Computed values

Ba6MgPbO2 (Fm-3m) by mBEEF (remark: doubtful) -> energy relative to the composition-weighted average of Ba3MgO and Ba3PbO in their Pm-3m forms 26.06 meV atom⁻¹
Sr5Ga2Sn (Fmmm), neutral Ga vacancy, 32-atom cell by r²SCAN -> density of states within about 0.4 eV of the Fermi energy 0.733 states/eV per atom